Computed values

Calculations on tetragonal I5Na4Tl [I4/m, No. 87] with r²SCAN+rVV10 yield a total magnetic moment per atom of 0.00 μ_B/atom.
With r²SCAN+rVV10, we obtain for rhombohedral Ca2O8Pt3 [R-3m, No. 166] a total magnetic moment per atom of 0.00 μ_B/atom.